Computed values

BaTiO3 [C2/m], (001) surface, 12.1 Å film
functional: DFT-PBEsol
specific surface energy: 0.7 J/m^2

(110) neptunium tetrachloride surface [I41/amd], 14.5 Å thick film
functional: DFT-r2SCAN
specific surface energy: 0.0 J/m^2

(11-20) Ga3AlPSb3 surface [P3m1], 10.5 Å thick film
functional: DFT-PBEsol
specific surface energy: 0.5 J/m^2

(11-20) ZrNbCGe surface [P-3m1], 8.1 Å thick film
functional: DFT-r2SCAN
specific surface energy: 2.2 J/m^2

(100) SmCoSb2 surface [P4/nmm], 4.3 Å thick film
functional: DFT-PBEsol
specific surface energy: 0.9 J/m^2

SnGeBi2Se5 [Cm], (010) surface, 8.7 Å film
functional: DFT-r2SCAN
specific surface energy: 0.2 J/m^2

(001) ZrCrB surface [P4/nmm], 20.1 Å thick film
functional: DFT-PBEsol
specific surface energy: 1.9 J/m^2

(010) Sc6Ir5Pt surface [Cmmm], 6.6 Å thick film
functional: DFT-HSE06
remark: doubtful: it includes the strain energy of another functional's geometry
specific surface energy: 2.1 J/m^2

(110) Pt8Pd surface [I4/mmm], 17.6 Å thick film
functional: PET-MAD-S 1.6 (machine-learned potential)
specific surface energy: 1.9 J/m^2

(001) LiLaGe2 surface [Pnma], 16.2 Å thick film
functional: DFT-r2SCAN
specific surface energy: 1.0 J/m^2

(110) NiCuZnAl surface [P4mm], 6.1 Å thick film
functional: HISS
remark: doubtful: it includes the strain energy of another functional's geometry
specific surface energy: 1.5 J/m^2

(100) IrSnSe surface [P21/c], 11.8 Å thick film
functional: PET-MAD-S 1.6 (machine-learned potential)
specific surface energy: 1.0 J/m^2

(100) La2Cu2O5 surface [C2/m], 6.1 Å thick film
functional: DFT-r2SCAN
specific surface energy: 0.6 J/m^2

(010) BaAgSbSe3 surface [P21/m], 6.3 Å thick film
functional: HISS+SOC
remark: doubtful: it includes the strain energy of another functional's geometry
specific surface energy: 0.5 J/m^2

Mg4Rh2SnGe [P-6m2], (11-20) surface, 6.6 Å film
functional: PET-OMat-S (machine-learned potential)
specific surface energy: 0.9 J/m^2

Ti2Co [I4/mmm], (001) surface, 9.5 Å film
functional: SevenNet-l3i5 (machine-learned potential)
specific surface energy: 1.3 J/m^2

(001) LaNi4In6 surface [I-42m], 9.5 Å thick film
functional: HISS
remark: doubtful: it includes the strain energy of another functional's geometry
specific surface energy: 1.4 J/m^2

LaPdAuIn [R3m], (11-20) surface, 9.4 Å film
functional: optB86b-vdW
remark: doubtful: it includes the strain energy of another functional's geometry
specific surface energy: 1.1 J/m^2

(100) Y2Ni2Cu3 surface [C2/m], 4.4 Å thick film
functional: r2SCAN+rVV10
specific surface energy: 1.3 J/m^2

WCr3 [Fm-3m], (110) surface, 10.3 Å film
functional: PET-OMat-S (machine-learned potential)
specific surface energy: 3.2 J/m^2

(100) zinc(II) oxide surface [Pnma], 14.2 Å thick film
functional: r2SCAN-L
remark: doubtful: it includes the strain energy of another functional's geometry
specific surface energy: 0.8 J/m^2

(100) Nb5Fe surface [Cmmm], 6.8 Å thick film
functional: DFT-PBEsol
specific surface energy: 2.4 J/m^2

(100) Co3Ni surface [Pmmn], 11.9 Å thick film
functional: DFT (LDA)
remark: doubtful: it includes the strain energy of another functional's geometry
specific surface energy: 2.7 J/m^2

(11-20) LaNiGe surface [P63/mmc], 4.1 Å thick film
functional: DFT-PBEsol
specific surface energy: 1.4 J/m^2

(100) Sc2Cu2In surface [P4/mbm], 14.3 Å thick film
functional: DFT-PBEsol
specific surface energy: 1.6 J/m^2

(100) Ca2Zn3 surface [Immm], 4.4 Å thick film
functional: BLYP
specific surface energy: 0.8 J/m^2

(001) BaTiS4 surface [C2/c], 13.9 Å thick film
functional: DFT-PBEsol
specific surface energy: 0.3 J/m^2

Ca2Ir2In [P4/mbm], (100) surface, 10.3 Å film
functional: DFT (LDA)
remark: doubtful: it includes the strain energy of another functional's geometry
specific surface energy: 1.5 J/m^2

YSc2N [R-3m], (11-20) surface, 6.5 Å film
functional: DFT-r2SCAN
specific surface energy: 1.3 J/m^2

(100) Sc2ZrIn surface [I-4m2], 4.3 Å thick film
functional: MACE-MPA-0 (machine-learned potential)
specific surface energy: 1.1 J/m^2

Fe8Si [I4/mmm], (100) surface, 10.9 Å film
functional: DFT-HSE06
remark: doubtful: it includes the strain energy of another functional's geometry
specific surface energy: 1.2 J/m^2

(010) Ga2AlB2P5 surface [Cm], 7.1 Å thick film
functional: PET-OMAD-S+D3(BJ) (machine-learned potential)
specific surface energy: 1.4 J/m^2